According to r2SCAN, PmScNpO6 (P-31c) has a Np local moment (4f moments not included) of 1.01 μ_B and an O local moment (4f moments not included) of -0.04 μ_B.

According to r2SCAN, ErFe₄Al₈ (I4/mmm) has an Er local moment (4f moments not included) of -0.11 μ_B and a Fe local moment (4f moments not included) of 1.98 μ_B.

At the r2SCAN level, SmScSi (I4/mmm) shows a Sm local moment (4f moments not included) of 0.24 μ_B, a Sc local moment (4f moments not included) of 0.23 μ_B and a Si local moment (4f moments not included) of -0.05 μ_B.

At the r²SCAN+U level, Dy₂Co(SO₄)₂(TeO₃)₂ (P1̄) shows a Co local moment (4f moments not included) of 2.61 μ_B.

At the r2SCAN level, Tb₃Mn₂C₆ (P6₃/m) shows a Tb local moment (4f moments not included) of -0.04 μ_B.

According to r²SCAN+U+rVV10, CsDyMnCl₆ (P312) has a Mn local moment (4f moments not included) of 4.51 μ_B.

At the r2SCAN level, Tm₂In (P6₃/mmc) shows an In local moment (4f moments not included) of -0.03 μ_B.

According to r2SCAN, Dy₅Rh₂O₁₂ (C2/m) has a Rh local moment (4f moments not included) of 0.70 μ_B.

At the r²SCAN+U level, Ca2TbUO6 (R3) shows a U local moment (4f moments not included) of 0.90 μ_B.

At the r²SCAN+rVV10 level, K₃Nd₃PaS₈ (R3̄m) shows a Pa local moment (4f moments not included) of 0.90 μ_B.

At the r2SCAN level, NdCo₄B (P6/mmm) shows a B local moment (4f moments not included) of -0.08 μ_B.

According to r²SCAN+rVV10, Rb2Er2PaTe6 (C2/m) has a Pa local moment (4f moments not included) of 1.05 μ_B.

According to r2SCAN, Tb₃FeB₇ (Cmcm) has a Fe local moment (4f moments not included) of 0.36 μ_B.

According to r²SCAN+U, dysprosium chromate (I4₁22) has a Cr local moment (4f moments not included) of 0.80 μ_B.

At the r2SCAN level, Na₄PrPu₃S₈ (R3̄m) shows a Pu local moment (4f moments not included) of 4.75 μ_B.

According to r2SCAN, Pr₃Ni₆Ga₂ (Im3̄m) has a Ni local moment (4f moments not included) of 0.04 μ_B.